Formula; Symmetry; expt.; Method; Result
Ag₂Au₃Zn₇; P2/m; -; r2SCAN; "electrons per atom (filled shells, Ag 4d) 9.9; band centre from the Fermi level (filled shells, Ag 4d) -5.11 eV; electrons per atom (filled shells, Au 5d) 9.8; band centre from the Fermi level (filled shells, Au 5d) -5.08 eV; electrons per atom (filled shells, Zn 3d) 10; band centre from the Fermi level (filled shells, Zn 3d) -7.78 eV"
Sc₇Sn₃N₂; I4/mmm; -; r2SCAN; "colour CIELAB (L*) 72; colour CIELAB (a*) 1; colour CIELAB (b*) 4; colour CIELAB (C*) 4"
Ti₂PtIn; P4/mmm; -; r2SCAN; mean spins with what they induce (Ti) 0.90 μB
SrAu2In2; Pnma; -; r2SCAN; "shear modulus 20.5 GPa; Young's modulus 55.6 GPa; Poisson ratio 0.36; density 9.52 g/cm³; hydrostatic bulk modulus 64.4 GPa; universal anisotropy index 0.29"
La₃Ru₂Al₃; C2/m; -; r2SCAN; calculated band gap 0.00 eV
CdCl2-type CdBr₂; -; band gap 4.5 eV; HSE06; "calculated least direct gap 4.20 eV; calculated band gap with spin-orbit coupling 3.89 eV; calculated least direct gap with spin-orbit coupling 4.03 eV"
Ca₃MgPt₈; R3m; -; r2SCAN; mean interband ε2 from 800 to 2500 nm 40
NiTi₂S₄; Fd3̄m; -; r2SCAN; "interband ε2 (0.5 eV) 40; interband ε2 (0.75 eV) 47; interband ε2 (1 eV) 27; interband ε2 (1.25 eV) 28; interband ε2 (1.5 eV) 17; interband ε2 (2 eV) 7.2"
CoGaGe₂; Cmcm; -; r2SCAN; "elastic constant (C44) 70.0 GPa; elastic constant (C55) 62.8 GPa; elastic constant (C66) 35.7 GPa"
SrY₂Pd₃; P4/mmm; -; r2SCAN; "plasma frequency 5.20 eV; rms Fermi velocity 6.58 ×10⁵ m/s; resistivity times mean free path 12.7 ×10⁻¹⁶ Ω m²; lowest plasma frequency 4.89 eV; highest plasma frequency 5.35 eV; resistivity times mean free path along best axis 12.0 ×10⁻¹⁶ Ω m²"
BaAgGe₂; Cmcm; -; r2SCAN; energy of formation -0.40 eV/atom
CsCu₂PtCl₈; R3̄; -; r2SCAN+U+rVV10; "site moments (Cu) 0.31 μB; site moments (Pt) -0.04 μB"